DFT results

When a C interstitial in 3C-SiC (total spin moment of 0 μB in the +2 charge state and 1 μB in the +1 charge state) is calculated with DD-r²SCAN, the mass-weighted displacement ΔQ between the charge states (+2/+1) is 1.06 amu^½ Å and the largest displacement of an atom between the charge states (+2/+1) is 0.08 Å.
We ran r²SCAN on a Sc-for-Hf substitution in HfO2 (#29) (total spin moment of 2 μB in the +1 charge state and 1 μB in the 0 charge state) (remark: the same atoms are lower as another defect; one charge would lose its carrier to a band) and found that its mass-weighted displacement ΔQ between the charge states (+1/0) is 2.52 amu^½ Å and its largest displacement of an atom between the charge states (+1/0) is 0.12 Å.